We ran HSE on AuAg2Pd6Mg3 [C2/m, monoclinic] (-0.8% biaxial strain in the (001) plane) and found that its mean atomic volume is 15.8 Å³ per atom.

When Rh2TiHf3 [P4mm, tetragonal] is calculated with PET-MAD-S 1.6 (machine-learned potential), the mean atomic volume is 17.9 Å³ per atom.